First-principles data

Compound	Symmetry	Case	Theory	Remark	Vacuum work function [eV]
Rb4Hg2O (010) surface	C2/m, no. 12	10.6 Å thick film	BEEF-vdW	-	2.35
NbMo4	-	(010) thin film, approximately 9 Å thick, {110} in cubic notation, with rhenium replacing the outermost molybdenum	LDA	-	4.76
Rb2Ni3S4 (110) surface	Fmmm, no. 69	7.5 Å thick film	r²SCAN+rVV10	-	3.87
NpNi2Ge2 (100) surface	I4/mmm, no. 139	8.0 Å thick film	r2SCAN	not the ground state	4.10